When Zn$_{4}$CuIrSi$_{2}$ in P$\bar{6}$m2 is calculated with mBEEF, the theoretical band gap is 0.0 eV. We ran hybrid DFT (HSE06) on Cu$_{3}$SrO$_{4}$ in P4/mmm (remark: doubtful) and found that its theoretical band gap is 0.6 eV. When TaNbRu4Co2 in I4/mmm is calculated with DFT (r2SCAN), the theoretical band gap is 0.0 eV. When SnGaSe$_{3}$ in P$\bar{3}$1m is calculated with PBEsol+D3(BJ), the theoretical band gap is 0.0 eV. We ran HSE06+D3 on ZnPb$_{2}$I$_{6}$ in P$\bar{3}$1m and found that its theoretical band gap is 2.9 eV. When TiP$_{2}$O$_{6}$F$_{2}$ in P$\bar{3}$m1 is calculated with HISS, the theoretical band gap is 5.0 eV. We ran WC on AgCu$_{4}$Y in F$\bar{4}$3m and found that its theoretical band gap is 0.0 eV. We ran rev-vdW-DF2 on CdRuCaH$_{6}$ in Cm and found that its theoretical band gap is 2.7 eV. We ran DFT (LDA) on Hg2V2O7 in C2/m and found that its theoretical band gap is 1.6 eV. We ran DFT (LDA) on Au$_{2}$As in Fm$\bar{3}$m and found that its theoretical band gap is 0.0 eV. We ran N12-SX on CdSnN2 in R-3m and found that its theoretical band gap is 0.8 eV. When Li2InAlSe4 in I-4 is calculated with DD-PBE0, the theoretical band gap is 3.5 eV. We ran hybrid DFT (HSE06) on ordered Hg$_{0.25}$Mg$_{0.75}$Se in P$\bar{4}$3m and found that its theoretical band gap is 2.3 eV. We ran PBE0 on Mg$_{5}$CaP$_{4}$ in P$\bar{3}$m1 and found that its theoretical band gap is 2.6 eV. We ran vdW-DF3-opt2 on AuNaK$_{2}$O in P4/mmm and found that its theoretical band gap is 0.7 eV. We ran SCC-DFTB (tight binding) on Si in C2/m (+4.5% biaxial strain in the (001) plane) and found that its theoretical band gap is 0.4 eV. Experiment gives unstrained Si (diamond-type) a band gap of 1.1 eV (indirect).